Simulation summary

## MoW3NbC5 in P3m1, neutral V_Mo, 40-atom supercell, elemental reference states
SG4 results
remark: doubtful: it includes the strain energy of another functional's geometry
defect formation energy: 6.52 eV

## Zn3Mg2S4Te in Cm, neutral V_Mg (3-fold site), 30-atom supercell, elemental reference states
PBEsol results
defect formation energy: 3.93 eV

## Cu7Co in I4/mmm, neutral Co_Cu (site 3 of 3), 32-atom supercell, Cu-rich conditions
PBEsol results
remark: doubtful
defect formation energy: -0.34 eV

## Zn4Cd2S3Se3 in Pmm2, neutral V_Cd (next to 2 S and 2 Se), 24-atom supercell, elemental reference states
optB86b-vdW results
remark: doubtful: it includes the strain energy of another functional's geometry
defect formation energy: 3.25 eV

## CuCo3TaTi in R3m, neutral V_Ti, 24-atom supercell, elemental reference states
r2SCAN results
defect formation energy: 1.44 eV

## AgIr3Sc4 in R-3m, neutral V_Sc (next to 3 Ag, 5 Ir and 6 Sc), 32-atom supercell, elemental reference states
PET-MAD-S 1.6 (machine-learned potential) results
defect formation energy: 3.24 eV

## In3As2Sb in Pmm2, neutral Sb_In (site 3 of 4), 24-atom supercell, elemental reference states
SevenNet-l3i5 (machine-learned potential) results
defect formation energy: 1.21 eV

## AlRbSbH in R3m, neutral V_Sb, 32-atom supercell, elemental reference states
PBEsol results
remark: doubtful
defect formation energy: 3.10 eV

## InPdU in P31m, neutral In_Pd (next to 6 In and 3 U), 27-atom supercell, elemental reference states
HSE06 results
remark: doubtful: it includes the strain energy of another functional's geometry
defect formation energy: 1.67 eV

## Cs2CaH4 in I4/mmm, neutral H vacancy (1-fold site), 35-atom cell, from the pure elements
r2SCAN results
defect formation energy: 1.12 eV

## SnScO2 in R-3m, neutral V_Sc, 28-atom supercell, elemental reference states
HSE06 results
remark: doubtful: it includes the strain energy of another functional's geometry
defect formation energy: 9.00 eV

## Sn2MnZr6 in P-62m, neutral V_Zr (14-fold site), 27-atom supercell, elemental reference states
PBEsol results
defect formation energy: 3.11 eV